Formula; Symmetry; Functional; Remark; Excess enthalpy over a mechanical mixture of Cmcm WOF3 and Cmcm WOCl3 [meV atom⁻¹]
W2O2ClF5; #12; HSE06; doubtful: it includes the strain energy of another functional's geometry; 48.78